Simulation summary

Within PBEsol, the (001) face of tetragonal Pd₈Pt [#139] (film 7.8 angstroms in thickness) is found to have a density of states within about 0.2 eV of the Fermi level of 2.022 states/eV per atom.
tetragonal Al₄Cu [#139] was studied in r2SCAN, where its density of states within about 0.2 eV of the Fermi level equals 0.321 states/eV per atom.